DFT results

clean tungsten (110) surface, full inhibitor layer of 1-hexyne (bound by BuCCH → C6H9* + ½ H2), surface cell area 1.48 nm², 5.4 molecules nm⁻² / r²SCAN+rVV10 (remark: this method missed its lab check on layers' densities and losses; the full layer's count is a toss-up) / mean reaction energy per molecule: -3.91 eV / reaction energy of putting back the most weakly held molecule: -2.77 eV
reaction AlH(N(CH3)2)2* → AlH(N(CH3)2)* + N(CH3)2* on Al-terminated RuAl(100) / optB88-vdW//rev-vdW-DF2 (remark: the same calculation in rev-vdW-DF2 missed its lab check) / activation barrier from the adsorbed reactant: 1.26 eV / energy of the transition state relative to the gas-phase reactant: -2.08 eV
[Ge(OH)5]⁻ + C2H2O4 = [Ge(C2O4)(OH)3(H2O)]⁻ + H2O (aqueous), ligand, in any protonation state: oxalate / PBE0-D3(BJ)/SMD//B3LYP-D4 with 12 explicit outer waters (remark: not checked against measurements, and ωB97M-V/SMD's mean absolute error on binding constants is 1.8 log units) / log10 of the equilibrium constant at 25 °C: 11.1
gaseous Mg(OAc)2, name: bis(acetato)magnesium / ωB97M-V//ωB97X-D3(BJ) (remark: not checked against measurements; the ion is at best metastable) / adiabatic electron affinity: -0.25 eV / anion vertical detachment energy: 0.60 eV
β-Ga2O3 in C2/m, C on Ga's site, tetrahedral Ga site, charge +1, C relaxed off the site, no free-carrier scattering, 1e20 defects/cm³ / HSE06 (partly with r²SCAN force constants) + T-matrix and Boltzmann transport (remark: the same calculation in r2SCAN missed its lab check on dopants that give free carriers; the defect's scattering is probably a little low; the longest shear waves are probably too slow) / mean phonon-defect scattering rate (1 THz): 1.0 ns⁻¹
adsorbate-free Ru(0001), Cl atom (in ClMoO2; bonded to Mo) of the adsorbed product of the step MoO2Cl2 → MoO2Cl* + Cl*, adsorbed at an areal density of 0.99/nm² / r²SCAN ΔSCF on r²SCAN+rVV10 geometries (remark: its lab check passed, but had no case like this; the product may have lower forms) / core-level Cl 2p3/2 binding energy (from the Fermi level, calibrated to one measured line): 198.44 eV
gas-phase dissociation SiCl2(NEtMe)⁺ → SiCl2⁺ + NEtMe / ωB97M-V//ωB97X-D3(BJ) (remark: not checked against measurements) / dissociation energy at 0 K: 5.22 eV
hcp Ti, Zr_Ti defect / r2SCAN (remark: the same calculation in PBEsol missed its lab check) / relaxation volume: 6.1 Å³ / slope of the formation energy with tensile biaxial strain in the (001) plane: -59 meV/% / slope of the formation energy with tensile strain under uniaxial stress along [100]: -18 meV/%
C2H6 adsorbed on H-terminated 4H-SiC(0001), with one H on each top Si atom, adsorbed without dissociation, 1.02/nm² / r²SCAN+rVV10 / shortest nonbonded distance from adsorbate H to surface H: 2.50 Å / largest change in C-H bond length on adsorption: 0.001 Å / largest change in C-C bond length on adsorption: 0.000 Å
wurtzite Al0.75Sc0.25N with substitutional Zn on 12.5% of cations, charge-compensated by N vacancies on 4.17% of the N sublattice, zero stress, single Al30Sc12Zn6N46 SQS, monodomain state / r2SCAN (remark: not checked against measurements) / piezoelectric constant e33: 2.20 C/m² / piezoelectric constant e31: -0.55 C/m² / piezoelectric constant e15: -0.23 C/m² / piezoelectric constant e31,f of a clamped film: -1.73 C/m²
Si–N bond cleavage by aqueous H2F3⁻ in the silicon nitride cluster model Si(OH)3-NHSiH3, microsolvated by 3 extra waters, 1 mol/L etchant, associative route / ωB97M-V/C-PCM//B3LYP-D4 (remark: this method missed its lab check) / Gibbs energy of the reactant complex relative to the separated reactants (25 °C): 10.8 kJ/mol / Gibbs energy of the first transition state relative to the separated reactants (Si-F forms, 25 °C): 59.5 kJ/mol / Gibbs energy of the intermediate relative to the separated reactants (adduct, 25 °C): -4.9 kJ/mol / Gibbs energy of the second transition state relative to the separated reactants (Si-N breaks, 25 °C): -2.1 kJ/mol / Gibbs energy of the product complex relative to the separated reactants (25 °C): -31.8 kJ/mol
rutile SnO2 in P42/mnm, Zn on Sn's site, in its lowest form at each charge / HSE06 (remark: the supercell may bias an open shell's anisotropy; not checked against measurements) / lowest principal value of the elastic dipole (positive if it expands the crystal) (charge -1, Fermi level at the valence band top): 1.9 eV / middle principal value of the elastic dipole (positive if it expands the crystal) (charge -1, Fermi level at the valence band top): 2.1 eV / highest principal value of the elastic dipole (positive if it expands the crystal) (charge -1, Fermi level at the valence band top): 6.8 eV
Si, Au_Si–F_i, charge 0, spin 1, about Cs symmetry, nucleus: Si with 4 Si at 2.34 to 2.36 Å, 3.73 Å from the atom with the most spin, mean of 2 alike / r²SCAN on HSE06 geometries (remark: the ground state is unsure) / net spin on the atom (in its Voronoi cell): 0.041 electrons
Al7BN8 in No. 8, W_Al defect, ordered alloy, Wyckoff position 4b, coordinated by 4 N at an average distance of 1.90 Å / r²SCAN with HSE06 band edges / zero phonon line (hole capture at charge +1): 2.70 eV / relaxation energy (hole capture at charge +1): 1.07 eV / mean phonon energy (hole capture at charge +1): 77 meV / lower bound on the Huang Rhys factor (hole capture at charge +1): 13.8 / classical barrier to nonradiative capture (hole capture at charge +1): 0.63 eV / emission width at 300 K (hole capture at charge +1): 0.71 eV
OH-terminated m-HfO2(-111) (terminal OH: 2.3 nm⁻², bridging OH: 2.3 nm⁻²), surface O atom (bonded to 3 Hf, and to Hf of the adsorbate; 1.5 Å below the adsorbate-free surface's top heavy atom) beside the adsorbed product of the step O-H* + O-Hf(NMe2)3* → (O)2Hf(NMe2)2* + HNMe2 (earlier: Hf(NMe2)4 binds at O-H and loses NMe2 as HNMe2), adsorbed at an areal density of 0.76/nm² / r²SCAN on r²SCAN+rVV10 geometries (remark: the product may have lower forms) / Bader charge of O (ground state): -1.37 e / Bader charge of O (with the core hole, counting its charge): -0.83 e
amorphous Al2O3 with 7.2 OH/nm², reaction O-H* + Ru(EtCp)2 → O-Ru(EtCp)* + EtCpH (Ru(EtCp)2 = bis(ethylcyclopentadienyl)ruthenium) at a full inhibitor layer of butylphosphonic acid (bound by BuPO3H2 + OH* → PC4H10O3* + H2O; 5.4 per nm²), lateral cell area: 1.11 nm² / ωB97M-V//r²SCAN+rVV10 (remark: not checked against measurements; from a constrained structure, not a true saddle; one patch of a glass that a learned potential made; the reference layer relaxed to a lower form; the slab has a lower form) / transition-state energy (relative to the separated reactants): 11.41 eV / activation barrier (from the adsorbed state): 12.27 eV / shift of the transition-state energy by the inhibitor (inhibited less uninhibited surface, each at its best site): 10.39 eV